When the trigonal lithium yttrium arsenide Li3YAs2(10-10) surface (P-3m1, #164) (t_film = 10.9 Å) is calculated with r2SCAN+SOC, the CBM depth below vacuum is 3.50 eV.
When bismuth on the titanium site in orthorhombic calcium titanate (Pnma, #62) (1 of 8 replaced) is calculated with GGA-PBEsol (remark: doubtful), the energy of substitution is 8.02 eV.
We ran BLYP on a neutral Ca vacancy in Ca2Pt4SnSi3 (P-4m2) (30-atom cell, from the pure elements) (remark: doubtful: it includes the strain energy of another functional's geometry) and found that its defect formation enthalpy ΔHf is 2.84 eV.
When the monoclinic FeSeS(010) surface (P21/c, #14) (t_film = 8.3 Å) is calculated with GGA-PBEsol, the ionization potential is 4.70 eV.
We ran r2SCAN meta-GGA on Zr3RuO (Cmcm) and found that its θD from elastic constants is 390.6 K.
When monoclinic Ga3AlSe2S2 (Cm, #8) is calculated with rev-vdW-DF2, the mean atomic volume is 23.3 Å^3/atom.
When the (101) surface of Fe5Si (P4/mmm) (10.6 Å film) is calculated with r2SCAN meta-GGA, the surface energy per unit area is 2.38 J m⁻².
We ran LAK on arsenic on the sulfur site (site 1 of 2) in monoclinic Pb5S2SeTe2 (C2, #5) (1 of 6 replaced) (remark: doubtful: it includes the strain energy of another functional's geometry) and found that its energy of substitution is 2.05 eV.
We ran r2SCAN+SOC on the monoclinic intermetallic Ti4TaAl5(110) surface (P2/m, #10) (t_film = 10.3 Å) and found that its DOS within ~0.2 eV of EF is 0.842 states/eV per atom.
When a neutral missing oxygen atom (next to 1 Li) in trigonal lithium yttrium molybdenum oxide LiYMo3O8 (P3m1, #156) (26-atom cell, μi = μi(pure element)) is calculated with GGA-PBEsol, the defect formation enthalpy ΔHf is 5.59 eV.
We ran r2SCAN meta-GGA on MgCd2Cu (Fmmm) and found that its mean atomic volume is 17.9 Å^3/atom.
We ran HLE16 on the monoclinic barium silver bismuth telluride BaAgBiTe3(010) surface (P21/m, #11) (t_film = 4.5 Å) and found that its CBM depth below vacuum is 3.97 eV.
We ran PET-OMat-S (machine-learned potential) on lead on the yttrium site in orthorhombic yttrium aluminum nitride YAlN2 (Pna21, #33) (1 of 8 replaced) and found that its energy of substitution is 4.90 eV.
When an isolated sheet of monoclinic HfS2Br2 (C2/m, #12) (2-layer slab) is calculated with HSE06+D3, the mean NN distance is 2.406 angstrom, the vertical height h between the lowest and highest atoms is 10.65 angstrom and the mean spacing of neighbouring layers is 6.711 angstrom.
We ran GGA-PBEsol on rhombohedral Rh6Al6SiGe2 (R-3, #148) and found that its bulk modulus B is 173 GPa.
We ran r2SCAN meta-GGA on tetragonal intermetallic LaScHfPt2 (I-4m2, #119) and found that its formation enthalpy is -1.07 eV atom⁻¹.
We ran WC on monoclinic CsNa2TaSe3S (Cm, #8) (remark: doubtful: it includes the strain energy of another functional's geometry) and found that its formation enthalpy is -1.05 eV atom⁻¹.
When rhombohedral intermetallic RuPt (R-3m, #166) is calculated with HSE06 hybrid DFT (remark: doubtful: it includes the strain energy of another functional's geometry), the formation enthalpy is 0.13 eV atom⁻¹.
When hexagonal InGaSTe (P-6m2, #187) is calculated with HSE06+D3(BJ), the computed HOMO-LUMO gap is 0.073 eV.
When the tetragonal intermetallic TiVSn(001) surface (I4/mmm, #139) (t_film = 7.1 Å) is calculated with GGA-PBEsol, the electron work function is 4.25 eV.
When the monoclinic Ag2HgGeSeTe3(010) surface (Cm, #8) (t_film = 13.3 Å) is calculated with r2SCAN meta-GGA, the mean NN distance is 2.566 angstrom, the slab thickness d between the centres of the outermost atoms is 13.31 angstrom and the shortest interatomic contact is 2.383 angstrom.
We ran r2SCAN meta-GGA on lanthanum on the hafnium site in scheelite hafnium germanate (1 of 4 replaced) and found that its cell parameter a is 4.921 angstrom, its unit-cell edge length c is 10.89 angstrom, its ⟨dNN⟩ (dopant site, 8-fold coordination) is 2.428 angstrom and its per-atom volume change ΔV/V0 is 6.433 %.
When the orthorhombic vanadium tungsten silicide VW2Si6(001) surface (C222, #21) (t_film = 12.9 Å) is calculated with GGA-PBEsol, the electron work function is 4.40 eV.
When the orthorhombic titanium ruthenium phosphide TiRu3P2(010) surface (Pmc21, #26) (t_film = 13.6 Å) is calculated with GGA-PBEsol (remark: doubtful: the average over energy may be far from the value at the Fermi level itself, and can even change the other way), the DOS within ~0.2 eV of EF is 0.562 states/eV per atom.
We ran GGA-PBEsol on CsClF6 (R-3) and found that its bulk modulus B is 10 GPa.
When the rhombohedral InAl2B2As5(11-20) surface (R3m, #160) (t_film = 3.8 Å) is calculated with BEEF-vdW, the CBM depth below vacuum is 4.11 eV.
When hexagonal intermetallic BaIr2Ga9 (P6/mmm, #191) is calculated with MS-B86bl, the DOS within ~0.4 eV of EF is 0.198 states/eV per atom.
When the (0001) surface of Ca2Pd6Sn (P-3m1) (11.9 Å film) is calculated with HSE06 hybrid DFT, the DOS within ~0.2 eV of EF is 0.187 states/eV per atom.
When a neutral P vacancy (site 1 of 5) in In7P5As2 (P1) (28-atom cell, from the pure elements) is calculated with DFT-LDA (remark: doubtful: it includes the strain energy of another functional's geometry), the defect formation enthalpy ΔHf is 2.68 eV.
When a neutral aluminum-on-iridium antisite in hexagonal intermetallic LaIr2Al3 (P6/mmm, #191) (calculated in a cell of 36 atoms) is calculated with MVS, the DOS within ~0.4 eV of EF is 0.510 states/eV per atom.
When hexagonal Ta4AuC2As (P-6m2, #187) is calculated with r2SCAN+SOC (remark: doubtful: it includes the strain energy of another functional's geometry), the formation enthalpy is -0.60 eV atom⁻¹.
When a (100)-oriented slab of Sc4SiPS2 (~10 Å thick, outermost Sc replaced by Lu) is calculated with HSE06 hybrid DFT (remark: doubtful), the DOS within ~0.2 eV of EF is 0.201 states/eV per atom.